a-SiO2 with 4.1 F atoms/nm², etch step (*O)SiF3 + FNO(g) → *ONO + SiF4(g) (FNO breaking the last Si-O back bond; once the site has reacted with 2 HF), Si site, reactant r(Si-F) = 1.56, 1.57, 1.57 Å and r(Si-O) = 1.60 Å, rupture of the 1.60 Å bond, A_cell = 1.45 nm² by RPBE//r2SCAN+rVV10 (remark: not checked against measurements; a better way to the gas may need less; one patch of a glass that a learned potential made; one site of one small amorphous model; the surface is metastable, as it has a lower form) → desorption energy of the gas-phase product -0.87 eV